Simulation summary

formula	symmetry	case	theory	result
Sr4Sb2O	I4/mmm	using the Ca4Sb2O cell parameters	PBEsol	calculated energy gap 0.47 eV
HfSnO4	Cmmm	under 7.5 GPa	PBE	cell volume per atom 12.2 Å3/atom